Crystal  Symmetry  Case  Theory  Remark  Result
non-crystalline Ga-Zn oxide of metal composition Ga:Zn = 5:1  -  O atom (bonded to 3 Ga; 2.67 Å from the defect) (the lower in shift of 2 such) at an O vacancy holding two H (charge +2; as one H on metal and a hydroxyl; the missing O was bonded to 3 Ga; nearest metals Ga at 1.8 Å, Ga at 1.8 Å, Ga at 2.5 Å, Ga at 3.3 Å and Ga at 3.4 Å)  r2SCAN meta-GGA  not checked against measurements; a learned potential made the glass; without the cell's charged background, about 0.2 eV higher per unit of positive charge; with the core hole its sign may differ  initial-state O 1s core-level binding energy shift relative to the O average in the defect-free film 0.08 eV; defect-induced initial-state shift in the O 1s binding energy of the same atom 0.21 eV
AlSc  Pm-3m, cubic  Na diffusion via vacancies, substituting for Al, as a complex with a vacant Al site  r2SCAN meta-GGA  -  Q_Bader(Na), lowest-energy state 0.68 e; local magnetic moment on Na in the most stable configuration 0 μB; relaxation volume Ω_rel of the lowest-energy state 8.0 Å3; minimum Na-Sc distance in the ground state 2.94 Å; minimum Na-Al distance in the ground state 3.30 Å
(2×1)-reconstructed Ge(100) surface with each dimer atom capped by a single H  -  etch step (*Ge)2(*GeH)GeH + HF(g) → (*Ge)2GeHF + *GeH2 (HF breaking the Ge-Ge dimer bond), A_cell = 1.28 nm²  transition-state theory on rev-vdW-DF2//r2SCAN+rVV10  r2SCAN+rVV10 missed its lab check on barriers  log10 of the rate constant in s⁻¹ for passage from the adsorbed state through the TS at 25 °C -8.5; log10 of the rate constant in s⁻¹ for passage from the adsorbed state through the TS at 250 °C 0.4
AlCpI adsorbed on Al/Cu-terminated η2-CuAl(001) (axes b < c < a)  -  -  r2SCAN+rVV10//rev-vdW-DF2  the same calculation in rev-vdW-DF2 missed its lab check; an adsorbate has partly split  formation energy referenced to solid Al and gas-phase CH4, HI and H2 4.13 eV
Al4Sb3As  P-43m, cubic  interstitial Li atom, alloy with an ordered atomic arrangement  HSE06 + a hydrogenic model with r2SCAN's band mass  a lower state may be missing; spin-orbit coupling matters here, and is left out; this method missed its lab check  donor level (+/0) above E_v 1.40 eV; donor ionization energy (+/0) 0.02 eV
monoclinic zirconium oxide  -  Cr substitutional on Zr, charge -2, spin 2, about C1 symmetry, nucleus: O with 1 Cr at 2.12 Å and 3 Zr at 2.14 to 2.25 Å, 2.12 Å from the atom with the most spin  HSE06 hybrid DFT  -  isotropic ¹⁷O hyperfine constant A_iso 1.09 MHz; axial component of the ¹⁷O hyperfine tensor, (A∥ − A_iso)/2 -0.60 MHz; quadrupolar coupling constant χ of oxygen-17 -1.06 MHz; EFG asymmetry (V_xx − V_yy)/V_zz 0.76; atomic spin population (Voronoi partitioning) 0.023 electrons; s-orbital spin population in the atom's PAW sphere -0.001 electrons
reaction CH3OH* → CH3* + OH* on Mo(110) precovered with 1.1 PhMe per nm²  -  slab cell with a surface area of 1.75 nm²  RPBE//rev-vdW-DF2  not checked against measurements  reaction energy for separately adsorbed reactants and products -1.58 eV
gaseous NbF4(NHtBu)  -  name: (tert-butylamido)tetrafluoroniobium  ωB97X-D3(BJ)  -  zero point energy (ZPE) 4.029 eV
O_i near the a-Al2O3/a-InGa3Zn2O8 interface  -  in amorphous Al2O3, 3.6 Å away from interface 1, relaxed coordination 1 × Al + 1 × O in charge state +1 and 4 × Al in charge state -2  HSE06 hybrid DFT  one site in one model; this method missed its lab check  effective correlation energy U_eff at charge state 0 1.27 eV; effective correlation energy U_eff at charge state -1 -0.21 eV
O monovacancy near the interface of SnO(001) capped with amorphous Al2O3  -  6.0 Å into the amorphous Al2O3 from interface 1, total charge 0, reaction: the O vacancy + H2 → 2 H on its cations  HSE06+D3(BJ)  one path at one site in one model; not checked against measurements  E_IS relative to neutral site + H2(g) 0.12 eV; E_TS − E(site⁰) − E(H2, gas) 0.61 eV; E_FS relative to neutral site + H2(g) -1.40 eV
wurtzite Zn0.67Mg0.33O(0001) film sandwiched between Ir-terminated IrAl(001) electrodes under short-circuit conditions  -  t = 8 cation layers, ordered zigzag chains of minority cations, IrAl (CsCl type) strained to film, monodomain, abrupt interfaces  LDA on r2SCAN+rVV10 geometries  the same calculation in r2SCAN+rVV10 missed its lab check; the electrode is strained by up to 6.2%; a band edge is near the Fermi level in r2SCAN+rVV10, so carriers may spill into the film; includes any change in the interface's bonding  Δφ_Bn on switching P from pointing toward the electrode to pointing away from it -0.73 eV
low quartz (silicon dioxide)  -  Ge substitutional on Si complexed with a Sn substitutional on Si, charge -1, spin 1/2, about C1 symmetry, nucleus: Si with 4 O at 1.58 to 1.63 Å, 3.34 Å from the atom with the most spin  HSE06 hybrid DFT  a lower, rearranged state exists; the isotropic part lacks core polarization  ²⁹Si isotropic hyperfine coupling constant -13.3 MHz; anisotropic ²⁹Si hyperfine constant b (A∥ = a + 2b) -0.78 MHz
anatase (titania)  -  Al substitutional on Ti complexed with a F substitutional on O, charge +1, spin 1/2, about C1 symmetry, nucleus: O with 3 Ti at 1.92 to 1.99 Å, 2.73 Å from the atom with the most spin  PBEsol on HSE06 geometries  a lower, rearranged state exists  isotropic ¹⁷O hyperfine constant A_iso -6.34 MHz; axial component of the ¹⁷O hyperfine tensor, (A∥ − A_iso)/2 -9.67 MHz; quadrupolar coupling constant χ of oxygen-17 -1.06 MHz; atomic spin population (Voronoi partitioning) 0.062 electrons
AlSb (space group F-43m) doped with 2.7×10²⁰ cm⁻³ Be occupying 1.56% of the Al sublattice  -  periodic doping, neutral charge state, lattice vectors held at pristine r2SCAN+rVV10 values, SOC off  r2SCAN meta-GGA  not checked against measurements  ΔE_VBM (doped minus undoped, host cores aligned) 0.042 eV; spectral weight P_Km(k) of the valence band edge state 98 %; Be character of the VBM 0.4 %; change in CBM energy due to doping, with the host atom cores as reference 0.027 eV; Bloch spectral weight of the CB edge 100 %; percentage contribution of beryllium to the conduction band minimum (CBM) 0.2 %
CdMg3Te4  P-43m, cubic  Cu substitutional on Cd, alloy with an ordered atomic arrangement  HSE06 hybrid DFT  this method missed its lab check on levels  free-to-bound emission linewidth at 300 K (electron capture in charge state 0) 0.28 eV
non-crystalline In–Ga–Zn oxide with [In]:[Ga]:[Zn] = 2:1:2  -  H atom (of a hydroxyl; nearest O at 1.023 and 3.11 Å; its O has Zn at 1.95 Å (which has 4 O), Zn at 1.99 Å (4 O), Zn at 2.10 Å (4 O); H at 1.264 Å) at two interstitial H from a split H2 (charge 0; as one H on metal and a hydroxyl; the metals nearest to either H are In at 1.9 Å, Zn at 2.4 Å, Zn at 2.4 Å, Zn at 2.5 Å and Zn at 2.5 Å)  HSE06 on r2SCAN geometries  such values missed their lab check, which had only other elements; a learned potential made the glass  ²H QCC (C_Q) 0.163 MHz; electric-field-gradient (EFG) asymmetry η 0.05
Al0.25Ga0.75N coherently grown on (0001)-oriented GaN  -  N atom (bonded to 1 H at 1.01 Å and 3 Ga at 1.95 Å; bonded to the added H; 6.3 Å into the Al0.25Ga0.75N from the interface at the Ga face (0001) of GaN) at interstitial H (charge +1; 5.3 Å into the Al0.25Ga0.75N from the interface at the Ga face (0001) of GaN) in a stack  PBEsol ΔSCF on HSE06 geometries  atoms' shifts narrowly missed their lab check; one small model of the interface; the alloy is an ordered stand-in  N 1s core-level shift relative to the same atom in the defect-free structure 1.13 eV; initial-state N 1s binding energy shift relative to the same atom in the defect-free structure 0.85 eV; final-state (screening) contribution to the N 1s binding energy shift relative to the same atom in the defect-free structure 0.28 eV
TaI2 on Al-terminated Al3Ta(110) with 9.3 C atoms per nm² preadsorbed  -  slab cell with a surface area of 1.4 nm²  optB88-vdW//rev-vdW-DF2  the same calculation in rev-vdW-DF2 missed its lab check on clean surfaces; the surface itself rearranges; the layer rearranges into a lower form than its reference; a pose with a barely broken bond is lower; an adsorbed state may be short-lived; the layer has a lower arrangement that the search missed; the search may have missed a lower arrangement of the layer; may include a further rebuilding of the surface  formation energy relative to Ta(s), HI(g) and H2(g) -4.33 eV
beta-silicon nitride  -  Al substitutional on Si complexed with Si on the N site, charge +1, spin 1/2, on the N site with 3 Si at a mean 1.73 Å, about C1 symmetry, nucleus: N with 3 Si at 1.72 to 1.73 Å, 3.09 Å from the atom with the most spin  DD-PBE0 on HSE06 geometries  this charge is never the stable one  ¹⁴N Fermi contact hyperfine constant 10.7 MHz; ¹⁴N dipolar HFCC A_dip (A∥ = A_iso + 2A_dip) 2.16 MHz; e²Qq/h (¹⁴N) -2.07 MHz; atomic spin population (Voronoi partitioning) 0.043 electrons
the reaction HCOOH* → COOH* + H* on Ru(10-15) precovered with 5.9 C2H5 per nm²  -  1.35 nm² cell  rev-vdW-DF2  this method missed its lab check on clean surfaces' barriers; the layer rearranges into a lower form than its reference; the layer rearranges into a higher form than its reference, and a lower one may exist; the layer has a lower arrangement that the search missed; the search may have missed a lower arrangement of the layer  reverse barrier height, E_b,rev, from products at infinite separation on the surface 1.41 eV
F⁻ + WF4(NiPr2)⁺ ion-pair channel of gas-phase WF5(NiPr2) under electron impact  -  -  ωB97M-V//ωB97X-D3(BJ)  not checked against measurements  thermodynamic energy threshold E_thr at 0 K 8.42 eV
non-crystalline In-Ga oxide of metal composition In:Ga = 1:2  -  O atom (bonded to 1 In and 2 Ga; 2.91 Å from the defect) (the lower in shift of 2 such) at an O vacancy (charge 0; the missing O was bonded to 1 In and 2 Ga; nearest metals Ga at 1.5 Å, In at 1.5 Å, Ga at 2.5 Å, Ga at 3.3 Å and In at 3.4 Å)  r2SCAN meta-GGA  not checked against measurements; a learned potential made the glass; with the core hole its sign may differ  initial-state O 1s core-level binding energy shift relative to the O average in the defect-free film -0.12 eV; defect-induced initial-state shift in the O 1s binding energy of the same atom 0.01 eV
GaAs  F-43m  Sn on Ga's site at the As core of the 90° Shockley partial, Burgers vector 1/6⟨112⟩, line along ⟨110⟩, glide plane (111), core structure: glide set, with the double-period reconstruction, one defect per 16.0 Å of line  r2SCAN meta-GGA  this method missed its lab check in Si; includes the potential of a charged line, which depends on the cell  dislocation binding energy with the Fermi level at the middle of the band gap, positive if attractive, defect charge +1 in the bulk and -1 at the dislocation core 0.18 eV; defect–dislocation binding energy for q = +1, positive for attraction -0.07 eV
SiO2/Si0.75Ge0.25(001) system with the in-plane lattice parameter fixed to that of Si  -  Si atom (bonded to 3 Si at 2.32 to 2.36 Å and 1 Ge at 2.40 Å; 3.9 Å from the defect's centre; 6.3 Å into the Si0.75Ge0.25 from the interface) at a Ge vacancy (charge 0; 6.3 Å into the Si0.75Ge0.25 from the interface) in a stack  r2SCAN ΔSCF on HSE06 geometries  atoms' shifts narrowly missed their lab check; one small model of the interface; the alloy is an ordered stand-in; the frozen core made Si's shifts 12% too large in test molecules  Si 2p XPS chemical shift relative to the average binding energy inside defect-free Si0.75Ge0.25 -0.27 eV